Relaxed structures from a DFT study of the aqueous equilibrium [Ge(C3H2O4)(OH)4]²⁻ + C3H4O4 ⇌ [Ge(C3H2O4)2(OH)2]²⁻ + 2 H2O; ligand, in any protonation state: malonate

They can include metastable forms and fragments. Learned potentials proposed many of the starting structures.

A dissolved species (6 C, 1 Ge, 6 H and 10 O atoms, charge -2, singlet), relaxed in B3LYP-D4 in a continuum of water:
23
pbc="F F F"
Ge 0.939 -0.304 -0.223
O 1.536 0.831 1.235
C 1.026 0.985 2.42
O 1.542 1.741 3.248
C -0.251 0.243 2.767
C -0.384 -1.18 2.253
O 0.052 -1.46 1.063
O -0.927 -2.037 2.956
H -1.076 0.816 2.31
H -0.397 0.254 3.852
O 0.115 -1.464 -1.549
C -0.779 -1.158 -2.439
O -1.199 -1.993 -3.245
C -1.284 0.273 -2.496
C -1.561 0.938 -1.159
O -0.695 0.781 -0.204
O -2.568 1.633 -1.008
H -2.179 0.322 -3.125
H -0.491 0.866 -2.983
O 2.376 -1.437 -0.094
O 1.754 0.788 -1.46
H 3.087 -1.112 -0.665
H 1.365 1.675 -1.455

A dissolved species (6 C, 1 Ge, 6 H and 10 O atoms, charge -2, singlet), relaxed in B3LYP-D4 in a continuum of water:
23
pbc="F F F"
Ge -0.784 -0.51 0.21
O -1.846 1.078 0.455
C -1.518 2.228 0.966
O -2.343 3.137 1.077
C -0.079 2.451 1.392
C 0.615 1.292 2.089
O 0.399 0.089 1.66
O 1.387 1.516 3.027
H 0.494 2.647 0.469
H -0.018 3.346 2.021
O 0.384 0.518 -0.957
C 1.242 0.068 -1.821
O 1.962 0.83 -2.47
C 1.318 -1.431 -2.058
C 1.259 -2.327 -0.834
O 0.437 -2.019 0.124
O 1.962 -3.339 -0.777
H 2.218 -1.665 -2.638
H 0.44 -1.693 -2.675
O -1.835 -1.399 1.432
O -1.75 -0.982 -1.286
H -1.467 -2.278 1.605
H -2.479 -1.558 -1.012

A dissolved species (6 C, 1 Ge, 6 H and 10 O atoms, charge -2, singlet), relaxed in B3LYP-D4 in a continuum of water:
23
pbc="F F F"
Ge -0.046 0.062 -0.022
O -1.904 0.545 0.211
C -2.698 0.154 1.163
O -3.885 0.487 1.186
C -2.132 -0.698 2.29
C -1.164 -1.81 1.917
O -0.252 -1.572 1.022
O -1.236 -2.9 2.487
H -1.572 -0.009 2.946
H -2.959 -1.12 2.871
O 0.145 1.62 -1.151
C 1.072 1.831 -2.038
O 1.116 2.882 -2.681
C 2.093 0.737 -2.311
C 2.657 -0.016 -1.116
O 1.849 -0.372 -0.162
O 3.855 -0.305 -1.086
H 1.58 -0.015 -2.935
H 2.919 1.154 -2.897
O 0.332 1.071 1.477
O -0.464 -0.901 -1.541
H 1.278 1.005 1.673
H -0.585 -1.832 -1.303

A dissolved species with 12 outer waters (6 C, 1 Ge, 30 H and 22 O atoms, charge -2, singlet), relaxed in B3LYP-D4 in a continuum of water:
59
pbc="F F F"
Ge -0.187 0.133 0.181
O -0.781 1.355 -1.215
C -1.512 2.415 -1.109
O -1.744 3.132 -2.093
C -2.13 2.77 0.23
C -1.296 2.508 1.466
O -0.422 1.558 1.452
O -1.466 3.187 2.489
H -3.037 2.149 0.335
H -2.453 3.817 0.221
O -0.045 -1.169 -1.208
C -0.714 -2.277 -1.321
O -0.444 -3.091 -2.208
C -1.811 -2.581 -0.32
C -2.66 -1.413 0.146
O -2.082 -0.281 0.389
O -3.876 -1.559 0.317
H -1.304 -2.975 0.579
H -2.453 -3.375 -0.714
O 0.265 -0.999 1.562
O 1.563 0.587 -0.199
H 1.909 1.201 0.466
H -0.464 -1.08 2.221
O -1.655 -0.938 3.57
H -1.29 -0.119 3.987
H -1.565 -1.625 4.247
O 3.363 -0.573 -4.035
H 2.883 0.18 -3.605
H 2.911 -1.38 -3.697
O 1.871 0.336 3.348
H 1.374 -0.191 2.673
H 2.348 -0.318 3.879
O 2.18 1.526 -2.744
H 1.89 1.22 -1.853
H 1.368 1.841 -3.203
O -3.192 5.364 2.538
H -2.584 4.59 2.526
H -3.151 5.693 3.448
O -0.061 2.415 -4.158
H -0.704 2.694 -3.46
H 0.131 3.222 -4.659
O 2.323 -2.837 -2.772
H 1.35 -2.91 -2.675
H 2.625 -2.443 -1.92
O -0.449 1.375 4.544
H -0.756 2.058 3.913
H 0.421 1.083 4.185
O -5.239 -3.922 -0.163
H -5.687 -4.121 0.672
H -4.731 -3.097 0.018
O 3.32 -1.523 -0.511
H 2.715 -0.75 -0.398
H 4.107 -1.181 -0.993
O 5.382 -0.673 -2.181
H 5.699 0.229 -2.022
H 4.732 -0.59 -2.926
O 1.698 -3.276 1.026
H 1.117 -2.508 1.244
H 2.399 -2.862 0.489
